Calculated properties

vdW-DF2 run on Y2RuNiGe4 [Amm2, orthorhombic] finished: calculated band gap = 0.00 eV
DFT-r2SCAN run on ZrTiGeSi3 [C2, monoclinic], uniaxially strained by +1.2% along [001] finished: calculated band gap = 0.00 eV
HISS run on Fe5Cd [Cmmm, orthorhombic], in the unit cell of Fe5Zn (remark: doubtful: it relaxed to a cell whose proportions differ from the given one's by over 8%) finished: calculated band gap = 0.00 eV
HSE06+D3(BJ) run on SnTaVS6 [P-31m] (remark: not the ground state) finished: calculated band gap = 0.00 eV